Q: What does GGA-PBEsol give for Pb4CdS5 (R-3m) (remark: doubtful)?
A: The electron effective mass m* is 0.24 m_e.

Q: What does HSE06+D3(BJ) give for C6Cl4BrNO (P2_1) (remark: doubtful)?
A: The electron effective mass m* is 8.58 m_e.

Task: estimate the r²SCAN result for Zn4Hg2S3Se3 (P3m1).
Answer: electron effective mass m* 0.11 m_e

Q: What does rev-vdW-DF2 give for Sn2SeTe (Cm) (under uniaxial strain of -0.5% in the [100] direction)?
A: The electron effective mass m* is 0.17 m_e.